Simulation summary

crystal, space group, system, method, result, measured
vanadium sesquioxide, C2/c, -, r²SCAN+U, heat of formation -2.52 eV atom⁻¹, "V2O3 (R-3c): formation enthalpy -1210 kJ/mol, or -2.508 eV/atom (298 K)"
K₄Fe₃BO₈, Cc, -, r²SCAN+U, volume per atom 14.1 Å³ per atom, -
YScO2, R-3m, (10-17) surface, DFT (r2SCAN), electron work function 2.94 eV, -
YNiCoO4, P21/m, -, r²SCAN+U, heat of formation -2.09 eV atom⁻¹, -